Computed values

Within r2SCAN meta-GGA, a Re-for-Cd substitution in zinc blende cadmium telluride (q = +1) is found to have a Bader charge of Te (mean over 4 atoms 2.6 Å from the defect's centre) of -0.44 e and a Bader charge of Cd (mean over 11 atoms 4.6 Å from the defect's centre) of 0.58 e.